Computed values

r2SCAN meta-GGA run on Nd2Al3Si in #191 (remark: 4f moments left out) finished: magnetic moment = 0.00 μB/atom
r2SCAN meta-GGA run on Sr5Si2Bi in #140 finished: shear modulus = 26 GPa, Young's modulus = 62 GPa
r²SCAN+rVV10 run on PbS3 in #41 finished: formation energy = -0.27 eV/atom
r2SCAN meta-GGA run on Ti5Ga3O in P63/mcm finished: bulk modulus = 144 GPa